Simulation summary

r2SCAN+D3(BJ) run on Al2As3In4P3 in Pmm2 finished: hole mass (harmonic mean over directions) = 0.199 m_e